First-principles data

Crystal; Space group; Case; Functional; Remark; Result
trigonal CsScTe₂O₈; P3̄m1, #164; on the lattice of ScCsSe2O8; GGA-PBEsol; doubtful; hole effective mass (harmonic mean over directions) 2.787 m_0
orthorhombic SeO₂; Aea2, #41; -; LDA+SOC; doubtful; hole effective mass (harmonic mean over directions) 1.658 m_0
orthorhombic SnCaO₂; Pmmn, #59; -; rev-vdW-DF2; doubtful; hole effective mass (harmonic mean over directions) 0.884 m_0
tetragonal TaLuO₄; I4₁/amd, #141; -; vdW-DF-C09; -; hole effective mass (harmonic mean over directions) 1.540 m_0
Sc3In2N5; Immm; -; LDA; doubtful; hole effective mass (harmonic mean over directions) 0.529 m_0
rhombohedral Na₅H₄F; R3̄m, #166; -; vdW-DF; -; hole effective mass (harmonic mean over directions) 2.458 m_0
monoclinic C₆H₈N₂O₂; P2₁/c, #14; at 8 GPa; rVV10; -; hole effective mass (harmonic mean over directions) 1.883 m_0
trigonal AlGaCu₂O₄; P3̄m1, #164; -0.8% biaxial strain in the (0001) plane; LDA; doubtful; hole effective mass (harmonic mean over directions) 1.204 m_0
Ba2InGaO5; Cm; -; LDA; -; hole effective mass (harmonic mean over directions) 3.284 m_0
cubic HfCa₆S₈; Fm3̄m, #225; -3% uniaxial strain along [111]; GGA-PBEsol; -; "hole effective mass (harmonic mean over directions) 0.576 m_0; strain-induced change in total energy 5.139 meV/atom; uniaxial stress (tension positive) -2.237 GPa"
rhombohedral ZnPbTe₂; R3m, #160; -1% biaxial strain in the (0001) plane; rVV10; -; "hole effective mass (harmonic mean over directions) 0.351 m_0; strain-induced change in total energy 1.351 meV/atom; half-trace of the in-plane stress tensor (compression negative) -0.613 GPa"
tetragonal GaCd₂LiTe₄; I4̄2m, #121; on the lattice of LiCd2InTe4; GGA-PBEsol; doubtful; hole effective mass (harmonic mean over directions) 0.252 m_0
trigonal AlCsSe₂O₈; P3̄m1, #164; at 8 GPa; mTASK; doubtful; hole effective mass (harmonic mean over directions) 1.845 m_0
cubic GaIrTiMg; F4̄3m, #216; -; HLE16; -; hole effective mass (harmonic mean over directions) 0.831 m_0
orthorhombic Ag₃AsS₄; Pmn2₁, #31; at 0.5 GPa; GGA-PBEsol; doubtful: the gap is so narrow that the bands may be inverted; hole effective mass (harmonic mean over directions) 0.205 m_0
tetragonal TaPbNO₂; P4/mmm, #123; -; SCAN; -; hole effective mass (harmonic mean over directions) 0.317 m_0
HZn2PS5; P-1; -; PBEsol+D3; -; hole effective mass (harmonic mean over directions) 1.234 m_0
wolframite-type TaScO₄; -; -1.2% uniaxial strain along [010]; GGA-PBEsol; doubtful; hole effective mass (harmonic mean over directions) 2.395 m_0
triclinic Bi₄MgO₈; P1̄, #2; -; GGA-PBEsol; -; "hole effective mass (harmonic mean over directions) 1.139 m_0; median optical excitation energy 4.208 eV"
monoclinic TlKO; C2/m, #12; -2.4% uniaxial strain along [010]; TASK; -; hole effective mass (harmonic mean over directions) 1.705 m_0
alpha-KrF₂; -; -; r2SCAN+rVV10; doubtful; hole effective mass (harmonic mean over directions) 2.849 m_0
monoclinic Ga₃AsSeS₂; Cm, #8; -; rev-vdW-DF2; doubtful: the gap is so narrow that the bands may be inverted; hole effective mass (harmonic mean over directions) 0.387 m_0
monoclinic S₂As₂O₉; P2₁/c, #14; at 1 GPa; optB88-vdW; doubtful; hole effective mass (harmonic mean over directions) 2.610 m_0
CdGa2O4; P-42m; -; rSCAN; doubtful; hole effective mass (harmonic mean over directions) 0.850 m_0
hexagonal CuCNS; P6₃mc, #186; -2.4% uniaxial strain along [1-100], other dimensions held; GGA-PBEsol; -; "hole effective mass (harmonic mean over directions) 0.751 m_0; strain-induced change in total energy 2.079 meV/atom; uniaxial stress (tension positive) -1.507 GPa"
orthorhombic CH₃SnNO; Pnma, #62; -; GGA-PBEsol; -; hole effective mass (harmonic mean over directions) 3.869 m_0
orthorhombic MoW₃Se₆Te₂; Pmm2, #25; +4.5% shear strain between [010] and [001]; rev-vdW-DF2; doubtful; hole effective mass (harmonic mean over directions) 0.629 m_0
monoclinic C₁₈H₈N₄O₂; C2/m, #12; +2% uniaxial strain along [100]; HSE06+D3(BJ); doubtful; hole effective mass (harmonic mean over directions) 1.891 m_0
monoclinic BaGe₃Te₄; Pm, #6; -0.75% biaxial strain in the (100) plane; LDA; -; hole effective mass (harmonic mean over directions) 0.336 m_0
monoclinic C₅H₁₁NO₂; P2₁/c, #14; -; LDA; doubtful; hole effective mass (harmonic mean over directions) 4.801 m_0
BaSbAsO6; P-31m; -; r²SCAN; doubtful: two programs disagree under PBEsol; hole effective mass (harmonic mean over directions) 3.702 m_0
MgAgAlSe3; Cm; -1% uniaxial strain along [010]; MS0; -; hole effective mass (harmonic mean over directions) 0.959 m_0